Calculated properties

(110)-oriented CuCl surface, reaction Cu(acnac)* → Cu vacancy + Cu(acnac)(g) (acnac = 4-iminopent-2-en-2-olate) at a top Cu atom (originally bonded to 3 Cl), 1.60 nm² cell / RPBE//r2SCAN+rVV10 (remark: not checked against measurements; the whole slab distorted, so it may not be the real surface) / desorption energy of the etch product 0.54 eV